- tetragonal lead titanium oxide [P4mm]: PBE harmonic average of the effective mass of holes over crystal directions 0.598 m_e
- trigonal Co2PdPtNi2 intermetallic [P3m1], 1:1 superlattice: r2SCAN magnetic moment per atom 1.0 μB/atom